Computed values

When Y₂ScTi₃Pt₃ (Amm2) is calculated with rev-vdW-DF2 (remark: doubtful: it includes the strain energy of another functional's geometry), the mixing energy relative to ScTiPt and YTiPt in the P-62m structure is 2.574 meV atom⁻¹.